First-principles data

1. Ti2Se (space group #194), (0001) biaxial strain, ε = -1.2%: LAK density of states within about 0.2 eV of the Fermi level 0.609 states/eV per atom, energy relative to the unstrained cell 2.573 meV/atom, mean in-plane stress, positive in tension -2.309 GPa
2. CoAsO4 (space group #12), 2 GPa: rVV10 lowest optical phonon at the zone centre (negative if imaginary) 216.4 cm⁻¹
3. Cs2PbCl5Br (space group #107): PET-OMat-S+D3(BJ) (machine-learned potential) bulk modulus 11 GPa
4. Ba2CuZnGe2 (space group #187), in the Ba2CuZnSn2 lattice: optB88-vdW calculated band gap 0.0 eV
5. Rb3Ag3Sb2 (space group #166): DFT (PBEsol) mean electronic relative permittivity 8.231, long-wavelength refractive index (mean over directions) 2.869
6. Sr3Sc2O5Te (space group #123): DFT (r2SCAN) (remark: without LO-TO splitting) top optical phonon 750 cm-1
7. TaMo2CrO6 (space group #146): DFT (PBEsol) (remark: doubtful) bulk modulus 230 GPa
8. ZnPt5 (space group #12): hybrid DFT (HSE06) calculated band gap 0.0 eV
9. LiTaSe2 (space group #187): SCAN volume 18 Å³/atom
10. BaZnBiBr (space group R-3m): DFT (PBEsol) lowest optical phonon at the zone centre (negative if imaginary) 13.05 cm⁻¹
11. CaYSeS (space group #160), [0001], [1-100] shear strain component = +1.2%: DFT (r2SCAN) mean distance to the nearest neighbour 2.809 Å, shortest distance from Se to its first shell of neighbours 2.874 Å, longest distance from Se to its first shell of neighbours 2.936 Å
12. CsTlCu2Br3Cl (space group #1), (001) biaxial strain, ε = -1.2%: DFT (PBEsol) volume 32 Å³/atom